Computed values

GGA-PBE gives CoCu [P-3m1] a lowest optical phonon at the zone centre (negative if imaginary) of 86.37 cm⁻¹.

SevenNet-0 (machine-learned potential) predicts that AsCo2KSb [I4mm, tetragonal] has a lowest optical phonon at the zone centre (negative if imaginary) of 77.97 cm⁻¹.